Calculated properties

* Au5Zn2 in C2/c, no. 15: DFT (r2SCAN) shortest distance between two atoms 2.701 Å
* Ga2Ge2O7 in C2/m: hybrid DFT (HSE06) shortest distance between two atoms 1.703 Å
* In4Bi in C2/m: DFT (PBEsol) shortest distance between two atoms 3.174 Å
* YbNiC2 in Amm2, no. 38: DFT (PBEsol) (remark: doubtful) shortest distance between two atoms 1.356 Å
* CdZn3Te4 in Cm: hybrid DFT (HSE06) shortest distance between two atoms 2.641 Å
* Mg2GaAl2 in P2/m, no. 10: DFT (PBEsol) shortest distance between two atoms 2.682 Å
* Sm2Mo2C3 in C2/m, no. 12: DFT (PBEsol) shortest distance between two atoms 2.003 Å
* Ba3Au2Ge4 in C2/m, no. 12: DFT (r2SCAN) shortest distance between two atoms 2.496 Å
* FrPbSb in C2/m, no. 12: DFT (r2SCAN) shortest distance between two atoms 3.032 Å
* Ca2HfPbO6 in P21/c: hybrid DFT (HSE06) shortest distance between two atoms 2.074 Å
* BiAs3Se6 in P2_1/m, no. 11: DFT (PBEsol) shortest distance between two atoms 2.437 Å
* Ag3Al5 in Cm, no. 8: DFT (r2SCAN) shortest distance between two atoms 2.719 Å
* AlB5N6 in C2, no. 5: hybrid DFT (HSE06) shortest distance between two atoms 1.561 Å
* Ru2Co3Ni2 in Cm, no. 8: DFT (PBEsol) shortest distance between two atoms 2.454 Å
* Ag3Al in C2/c, no. 15: DFT (r2SCAN) shortest distance between two atoms 2.743 Å
* Pb2SeTe in P2/m: hybrid DFT (HSE06) shortest distance between two atoms 3.088 Å
* CaYO4 in Cm, no. 8: DFT (r2SCAN) shortest distance between two atoms 1.360 Å
* (010) Ge2Si5C surface in Cm, no. 8, 5.5 Å film: DFT (r2SCAN) (remark: doubtful: the cells may differ in a second way, such as a distortion that only some of them made, so their differences needn't come from the stated change) shortest distance between two atoms 1.850 Å
* Pd2In in C2/m, no. 12: DFT (r2SCAN) shortest distance between two atoms 2.728 Å
* Sc4FeTe in C2/c: DFT (r2SCAN) shortest distance between two atoms 2.555 Å
* Hf2Nb2C3 in C2/m: DFT (r2SCAN) shortest distance between two atoms 2.177 Å
* Sr5Ca2 in C2/c: DFT (PBEsol) shortest distance between two atoms 4.006 Å
* Ga6PAs5 in Cm: DFT (r2SCAN) shortest distance between two atoms 2.376 Å
* CaLaCuTe3 in P2_1/m, no. 11: hybrid DFT (HSE06) shortest distance between two atoms 2.683 Å
* fergusonite LuNbO4: hybrid DFT (HSE06) shortest distance between two atoms 1.842 Å
* Ca2Mn2P2N in C2/m, no. 12: DFT (PBEsol) shortest distance between two atoms 1.751 Å
* IrAlO4 in Cmmm, (100) surface, 9.3 Å film: DFT (r2SCAN) (remark: doubtful) shortest distance between two atoms 1.722 Å
* LaYCrN4 in P21/m: DFT (r2SCAN) shortest distance between two atoms 1.702 Å
* (11-20) Pd2AgCuIn surface in R3m, no. 160, 8.7 Å film: DFT (r2SCAN) shortest distance between two atoms 2.445 Å
* Ca2ScCu9 in C2/m: DFT (r2SCAN) shortest distance between two atoms 2.450 Å
* Pb3Sn2S2Te3 in Cm, no. 8: DFT (PBEsol) shortest distance between two atoms 2.902 Å
* FrAgF5 in C2/m, no. 12: DFT (r2SCAN) shortest distance between two atoms 1.910 Å